{"formula": "Y2O3", "sg": "R-3c, No. 167", "case": "(0001) plane strained biaxially by -0.75%", "observed": "unstrained Y2O3 (Ia-3): density = 5.031 g/cm³ (theoretical density of full-dense solid)", "xc": "DFT-PBE", "a [Å]": 5.760, "cell parameter along the c axis [Å]": 15.30, "calculated density [g/cm^3]": 5.116, "average distance from each atom to its closest neighbor [Å]": 2.234, "shortest O nearest-neighbour distance [Å]": 2.234, "first-shell O bond distance (max.) [Å]": 2.362}
{"formula": "ZrTiSi2", "sg": "Pmmm, No. 47", "xc": "LAK", "mean density of states in a window of roughly ±0.2 eV centred on EF [states/eV per atom]": 0.444, "average band velocity magnitude at EF [10⁵ m/s]": 5.080}